{"compound": "tungsten molybdenum sulfide WMoS₄", "space_group": "Cmm2", "method": "r2SCAN+rVV10", "per-atom electron population of the occupied W(5d) states": 4.9, "per-atom electron population of the occupied Mo(4d) states": 5.2, "occupied Mo 4d band center relative to the valence band maximum [eV]": -3.67, "per-atom electron population of the occupied S(3p) states": 4.3, "occupied S 3p band center relative to the valence band maximum [eV]": -4.04}
{"compound": "intermetallic VFeZn", "space_group": "P3m1", "method": "DFT-r2SCAN", "Fe–Fe nearest-neighbor distance [Å]": 2.51, "V–V nearest-neighbor distance [Å]": 2.51, "Zn–Zn nearest-neighbor distance [Å]": 2.51}
{"compound": "cobalt neptunium fluoride CoNpF₆", "space_group": "R3̄m", "method": "r2SCAN+U", "calculated Eg (direct) [eV]": 2.89, "calculated E_gap with SO coupling [eV]": 2.71}
{"compound": "C₁₈H₁₁BrCl₂N₂O", "space_group": "P1̄", "method": "r2SCAN+rVV10", "average Bader charge of C [e]": 0.15, "average Bader charge of H [e]": 0.15, "average Bader charge of O [e]": -1.16, "average Bader charge of N [e]": -1.33, "average Bader charge of Br [e]": -0.10, "average Bader charge of Cl [e]": -0.25}
{"compound": "HfSrSiO₅", "space_group": "C2/c", "method": "DFT-r2SCAN", "per-atom electron population of the occupied Hf(5d) states": 1.7, "occupied Hf 5d band center relative to the valence band maximum [eV]": -2.92, "per-atom electron population of the occupied Si(3p) states": 0.9, "occupied Si 3p band center relative to the valence band maximum [eV]": -3.91, "per-atom electron population of the occupied O(2p) states": 5.1, "occupied O 2p band center relative to the valence band maximum [eV]": -2.11}
{"compound": "intermetallic Ru₂RhAl₃", "space_group": "P4/mmm", "method": "DFT-r2SCAN", "reflectance (λ = 450 nm) [%]": 40, "reflectance (λ = 550 nm) [%]": 36, "reflectance (λ = 633 nm) [%]": 40, "reflectance (λ = 650 nm) [%]": 43}
{"compound": "scandium indium carbide Sc₂InC", "space_group": "P6₃/mmc", "method": "DFT-r2SCAN", "average imaginary part of the interband relative permittivity (800–2500 nm)": 21}
{"compound": "Ba2GdO3Br", "space_group": "P4/nmm", "method": "DFT-r2SCAN", "E_f [eV atom⁻¹]": -3.10}